Computed values

formula	space group	case	theory	result
C13H14CdCl2N2	P2/c	-	HSE06	calculated band gap 3.83 eV
NH4FeMo2O8	Pnma	-	r2SCAN+U	mean Bader charge (N) -1.15 e; mean Bader charge (H) 0.50 e; mean Bader charge (Fe) 2.04 e; mean Bader charge (Mo) 2.78 e; mean Bader charge (O) -1.06 e
NiTbBC	P4/nmm	-	r2SCAN	electrons per atom (filled shells, Tb 5d) 1.9; electrons per atom (filled shells, Ni 3d) 8.8; band centre from the Fermi level (filled shells, Ni 3d) -2.32 eV; electrons per atom (filled shells, B 2p) 2.6; electrons per atom (filled shells, C 2p) 3.3; band centre from the Fermi level (filled shells, C 2p) -2.83 eV
Ni3OF5	P1	-	HSE06	calculated band gap 2.81 eV
Co2TaZr2	Immm	-	r2SCAN	bulk modulus 165 GPa
Ni6SiAs	P4/mmm	-	r2SCAN	bulk modulus 221 GPa
Hg6AgF12	R-3	-	r2SCAN	resistivity times mean free path along worst axis 60.0 ×10⁻¹⁶ Ω m²
Rh3Y2Ge	R-3m	-	r2SCAN	formation energy -0.93 eV per atom
Al3Ti4Hf2C3	C2/c	-	r2SCAN	mean Bader charge (Hf) 1.66 e; mean Bader charge (Ti) 1.42 e; mean Bader charge (Al) -0.88 e; mean Bader charge (C) -2.12 e
Au3O4	P21/c	-	r2SCAN	magnetic moment 0.08 μB per atom
TaLaSr2O6	P21/c	-	r2SCAN shifted to the HSE06 gap	refractive index at long wavelengths 1.97; electronic permittivity 3.87; refractive index at 589 nm 2.01; birefringence at long wavelengths 0.015; birefringence at 589 nm 0.016; Abbe number 37
SnInPt5	P4/mmm	-	r2SCAN	elastic constant (C11) 249 GPa; elastic constant (C12) 166 GPa; elastic constant (C13) 161 GPa; elastic constant (C33) 244 GPa; elastic constant (C44) 78.1 GPa; elastic constant (C66) 95.9 GPa
C12H8MnN2O4	C2/c	-	r2SCAN+rVV10	elastic constant (C44) 0.8 GPa; elastic constant (C55) 22.7 GPa; elastic constant (C66) 16.3 GPa; elastic constant (C15) 5.8 GPa; elastic constant (C25) -2.3 GPa; elastic constant (C35) 15.3 GPa
Ca3Co4Si4	I-43m	-	r2SCAN	interband ε2 (0.5 eV) 51; interband ε2 (0.75 eV) 15; interband ε2 (1 eV) 36; interband ε2 (1.25 eV) 19; interband ε2 (1.5 eV) 12; interband ε2 (2 eV) 15
BiSn3In3	P-1	119Sn nuclear gamma resonance (NGR) spectrum	r2SCAN	mean isomer shift against CaSnO3 or SnO2 2.60 mm/s
Os2K4OCl10	I4/mmm	-	r2SCAN+rVV10	electrons per atom (filled shells, K 3p) 6.0; band centre from the valence band top (filled shells, K 3p) -12.81 eV; electrons per atom (filled shells, Os 5d) 6.0; band centre from the valence band top (filled shells, Os 5d) -2.96 eV; electrons per atom (filled shells, O 2p) 4.6; band centre from the valence band top (filled shells, O 2p) -6.90 eV
ZrK2O3	Pnma	-	r2SCAN	elastic constant (C44) 19.8 GPa; elastic constant (C55) 30.4 GPa; elastic constant (C66) 16.2 GPa
Mo3SCl7	P3m1	-	r2SCAN+U+rVV10 shifted to the HSE06 gap	refractive index at long wavelengths 2.17; electronic permittivity 4.70; refractive index at 589 nm 2.28; birefringence at long wavelengths 0.125; birefringence at 589 nm 0.159; onset of direct absorption at 1 per μm 2.94 eV
IrNi2Cr	Pmm2	-	r2SCAN	mean Bader basin volume (Cr) 9.4 Å³; mean Bader basin volume (Ni) 11.0 Å³; mean Bader basin volume (Ir) 16.5 Å³
NbNpRbO6	Imma	-	r2SCAN	volume 17.1 Å³ per atom
AgVBr4	C2/c	-	r2SCAN+U+rVV10	site moments (V) 1.90 μB
CsO3	P21/c	-	r2SCAN	bulk over shear modulus 2.26; longitudinal sound speed 2.62 km/s; transverse sound speed 1.38 km/s; mean sound speed 1.55 km/s; Debye temperature 168 K; minimum lattice thermal conductivity 0.40 W/(m K)
MnAgF4	P21/c	-	r2SCAN+U shifted to the HSE06 gap	refractive index at 589 nm (along c) 1.76; refractive index at 589 nm (along b) 1.80; refractive index at 589 nm (perpendicular to the bc plane) 1.93
C7H16AgB11N4	P-1	-	r2SCAN+rVV10	formation energy -0.01 eV per atom